Computed values

At the HSE06-D3(BJ)//r2SCAN+rVV10 with a CCSD(T) cluster correction level, the etch step (*O)3Si(OH) + HCl(g) → (*O)3SiCl + H2O(g) (HCl replacing OH) on amorphous SiO2 with 1.4 free OH per nm² (at the Si that starts bonded to O at 1.62, O at 1.63, O at 1.65 and O at 1.66 Å, whose 1.62 Å bond breaks, 1.45 nm² cell) (remark: r2SCAN+rVV10 missed its lab check on barriers; one patch of a glass that a learned potential made; one site of one small amorphous model; the surface is metastable, as it has a lower form) shows an activation barrier (from the adsorbed state) of 1.29 eV, a transition-state energy (relative to the separated reactants) of 0.94 eV and a reverse barrier (from the adsorbed products) of 0.81 eV.

At the r2SCAN on HSE06 geometries level, a vacancy of Ga in β-Ga2O3 (C2/m) (charge 0, spin 1/2, on the Ga site with 4 O at a mean 1.84 Å, about C1 symmetry, nucleus: O with 3 Ga at 1.84 to 1.92 Å, 2.56 Å from the atom with the most spin) (remark: this charge is never the stable one) shows a quadrupole coupling eQVzz/h of ¹⁷O of 6.74 MHz and a net spin on the atom (in its Voronoi cell) of 0.018 electrons.

At the rev-vdW-DF2 level, the reaction Al(N(CH3)2)2(acac)* → Al(N(CH3)2)(acac)* + N(CH3)2* on Al/Rh-terminated RhAl(110) (acac: acetylacetonate) shows a Al-N distance in the transition state (breaking bond) of 2.65 Å, a magnitude of the transition state's imaginary frequency (rigid slab) of 77 cm-1, a net Bader charge on the adsorbate in the transition state of -0.27 e and a zero-point correction to the forward barrier of 0.01 eV.

According to r2SCAN-D4//ωB97X-D3(BJ), the gas-phase ligand exchange IrH(CO)4 + AlCl3 → IrCl(CO)4 + AlHCl2 (remark: not checked against measurements) has a reaction enthalpy at 298 K of 156.5 kJ/mol.

According to CCSD(T)//ωB97X-D3(BJ), the gas-phase ion-pair formation e⁻ + SiMe(OMe) → SiMe⁺ + OCH3⁻ + e⁻ (remark: not checked against measurements) has a thermochemical threshold energy at 0 K of 10.23 eV.

At the r²SCAN level, a H–vacancy defect pair (H_i–V_In) in bixbyite indium sesquioxide (global-minimum configuration found for each charge state) (remark: not checked against measurements) shows a lowest principal value of the elastic dipole (positive if it expands the crystal) (charge -2, Fermi level at the valence band top) of -1.2 eV, a middle principal value of the elastic dipole (positive if it expands the crystal) (charge -2, Fermi level at the valence band top) of 3.8 eV and a highest principal value of the elastic dipole (positive if it expands the crystal) (charge -2, Fermi level at the valence band top) of 4.4 eV.

According to DD-RSH-CAM, Cu at an interstitial site in polar orthorhombic hafnium dioxide (Pca2_1, no. 29) has a distance from the Cu atom to its nearest neighbour, O (charge +3) of 1.77 Å, a distance from the Cu atom to its nearest neighbour, O (charge +2) of 1.85 Å, a distance from the Cu atom to its nearest neighbour, O (charge +1) of 1.89 Å and a distance from the Cu atom to its nearest neighbour, O (charge -1) of 2.01 Å.

At the HSE06 on r2SCAN geometries level, an O atom (bonded to 3 In and 1 Zn; 3.93 Å from the defect) at an O vacancy (charge +2; the missing O was bonded to 4 In; nearest metals In at 2.2 Å, In at 2.5 Å, In at 2.6 Å, In at 2.6 Å and In at 3.7 Å) in a-InGaZnO (In:Ga:Zn = 10:1:1) (remark: such values missed their lab check; a learned potential made the glass) shows a quadrupole coupling C_Q of ¹⁷O of 3.80 MHz.

According to rev-vdW-DF2//r2SCAN+rVV10, the ligand transfer F* + SiCl4 → Cl* + SiFCl3, which hands Cl to a top Zn atom (originally bonded to 5 F) on ZnF2(110) (1.65 nm² cell) (remark: r2SCAN+rVV10 missed its lab check on barriers) has an activation barrier (from the adsorbed state) of 0.61 eV, a transition-state energy (relative to the separated reactants) of 0.00 eV, a reverse barrier (from the adsorbed products) of 0.77 eV and an overall barrier (largest rise from any state to a later one, desorption included) of 0.61 eV.

At the harmonic transition-state theory on rev-vdW-DF2 level, the reaction NH3* → NH2* + H* on Rh(111) precovered with 7.0 Cl per nm² (1.01 nm² cell) (remark: this method missed its lab check on clean surfaces' barriers) shows a log10 of the forward rate constant in s⁻¹ (200 °C) of -5.5, a log10 of the forward rate constant in s⁻¹ (300 °C) of -2.2, a log10 of the forward rate constant in s⁻¹ (400 °C) of 0.1, a log10 of the backward rate constant in s⁻¹ (300 °C, per site at unit coverages) of 5.8 and a log10 of the reaction probability per collision from the gas (300 °C, if the layer doesn't block it) of -9.6.

At the binary-encounter-Bethe (BEB) theory on Hartree-Fock orbitals with an ωB97M-V threshold level, gaseous BH(CO) (name: carbonylhydridoboron) (remark: not checked against measurements) shows a total electron-impact ionization cross section at 10 eV of 0.0828 Å², a total electron-impact ionization cross section at 12 eV of 0.397 Å², a total electron-impact ionization cross section at 15 eV of 0.813 Å², a total electron-impact ionization cross section at 20 eV of 1.67 Å², a total electron-impact ionization cross section at 30 eV of 3.24 Å² and a total electron-impact ionization cross section at 50 eV of 4.62 Å².

At the r²SCAN level, substitutional Ta solute on the Ru site at a coherent (10-12) twin boundary in ruthenium metal (P6_3/mmc, no. 194) shows a Bader charge of Ta (on the tighter site in the fault plane) of 1.35 e, a distance from Ta to its nearest atom (on the tighter site in the fault plane) of 2.554 Å, a Bader charge of Ta (far from the fault) of 1.40 e, a distance from Ta to its nearest atom (far from the fault) of 2.672 Å and a relaxation volume (far from the fault) of 4.0 Å³.

According to r2SCAN ΔSCF, a Zn atom (neighbours O at 1.90, 1.95 and 2.00 Å; H at 1.69 Å; nearest metal In at 3.06 Å; 1.69 Å from the defect) at interstitial H (charge -1; as H on metal; nearest metals Zn at 1.7 Å, In at 1.8 Å, Zn at 2.5 Å, In at 2.8 Å and Zn at 3.3 Å) in amorphous InZnO_x (In/Zn = 1/1) (remark: not checked against measurements; a learned potential made the glass; usually not the lowest form at this charge; without the cell's charged background, about 0.2 eV higher per unit of positive charge) has a core-level Zn 2p binding-energy shift (relative to its element's mean in the defect-free film) of -0.13 eV.

At the RPBE//rev-vdW-DF2 level, Ir(CH2CHCH2)2(ads) → Ir(CH2CHCH2)(ads) + CH2CHCH2(ads) on mixed-terminated (Al/Ir) IrAl(110) (remark: this method puts whole depositions too far uphill; a bond is so stretched that an adsorbate may be little more than its pieces) shows a reaction energy (each species adsorbed separately) of -0.54 eV.

According to HSE06 ΔSCF on r2SCAN geometries, a H–Ga defect pair (H_i–Ga_Hf) in ordered Hf0.5Zr0.5O2 (Pc, no. 7) (polar orthorhombic phase, Hf and Zr in alternate (001) planes, charge -2, atom: Hf with 1 H at 1.98 Å and 7 O at 2.06 to 2.47 Å, 2.0 Å from the defect) (remark: such values missed their lab check, which had only other elements; the frozen core may make Hf's shifts 10 to 20% too large) has a core-level Hf 4f binding-energy shift (relative to the perfect crystal) of -0.46 eV.

According to r2SCAN+rVV10//rev-vdW-DF2, the Sn2F4 crystal (molecules joined by long bonds, space group C2/c, 4 formula units per primitive cell) (remark: the same calculation in rev-vdW-DF2 missed its lab check on differences between like compounds; melting and decomposition are ignored) has a log10 of the vapor pressure in Pa (25 °C) of -17.5, a log10 of the vapor pressure in Pa (350 °C) of -0.9, a log10 of the vapor pressure in Pa (400 °C) of 0.2, a log10 of the vapor pressure in Pa (450 °C) of 1.2 and a sublimation temperature at a vapor pressure of 1 Torr of 778 K.